Compound & Symmetry & System & Method & Ionization potential [eV] \\
\hline
Cu2HgSiTe2Se2(0 1 0) slab & Fmm2, no. 42 & top layer half a plane of Cu, then Te, from the bulk band edges & r2SCAN+rVV10 & 5.24 \\
Hf2Pt2InSb & I-42d & (112) surface, ending in InSb over 2 Pt, from the bulk band edges & r²SCAN & 4.73 \\